Simulation summary

Crystal; Symmetry; Method; Remark; Energy of mixing ΔE_mix (reference states: Ta3Rh5 and Ta3Co5, both in space group Cmmm) [meV atom⁻¹]
Ta3Co3Rh2; Amm2; LDA; doubtful: it includes the strain energy of another functional's geometry; 28.68